[r²SCAN+D3(BJ)-ATM] monoclinic intermetallic V10Mo (space group C2/m): N(E) within ~0.4 eV of E_F = 1.425 states/eV per atom
[PBEsol] orthorhombic titanium niobium tungsten nitride Ti8NbWN10 (space group Cmmm): N(E) within ~0.4 eV of E_F = 0.436 states/eV per atom
[HSE06] monoclinic hafnium tantalum aluminum carbide Hf4Ta2Al3C3 (space group C2/c), neutral vacancy on the carbon sublattice (site 1 of 2), 24 atoms/cell: N(E) within ~0.4 eV of E_F = 0.348 states/eV per atom
[PBEsol] Y3Au3Ag3In2Ga (space group Imm2): N(E) within ~0.4 eV of E_F = 0.366 states/eV per atom, largest normal-mode wavenumber at the simulation cell's Brillouin-zone center = 182.8 cm⁻¹, formation energy referenced to the F-43m phases of YAuAgIn and YAuAgGa = 0.299 meV per atom
[optPBE-vdW] Nb4ReMo (space group P2/m): N(E) within ~0.4 eV of E_F = 0.645 states/eV per atom
[LDA] monoclinic intermetallic Mo3Al8 (space group C2/m), zinc substitutional on aluminum (site 4 of 4), 1 out of 24: N(E) within ~0.4 eV of E_F = 0.311 states/eV per atom
[rev-vdW-DF2] hexagonal intermetallic Zr2Ta3Ir (space group P63/mmc), neutral tantalum antisite on the iridium site, 36 atoms/cell (remark: doubtful: the average over energy may be far from the value at the Fermi level itself, and can even change the other way): N(E) within ~0.4 eV of E_F = 0.811 states/eV per atom
[WC] cubic titanium zinc oxide Ti3Zn2O (space group P4132): N(E) within ~0.4 eV of E_F = 0.832 states/eV per atom
[LAK] tetragonal vanadium rhodium silicide V5RhSi2 (space group P-4m2), ruthenium substitutional on rhodium, 1 out of 4: N(E) within ~0.4 eV of E_F = 0.590 states/eV per atom
[PBEsol] Ca2Ir3Si (space group R-3m), neutral H interstitial, 24-atom cell: N(E) within ~0.4 eV of E_F = 0.609 states/eV per atom
[HSE06] tetragonal intermetallic Ba2SrIn (space group P4mm): N(E) within ~0.4 eV of E_F = 0.985 states/eV per atom
[PBEsol] tetragonal palladium rhodium selenide PdRh2Se4 (space group I41/amd), neutral vacancy on the rhodium sublattice, 28 atoms/cell: N(E) within ~0.4 eV of E_F = 0.564 states/eV per atom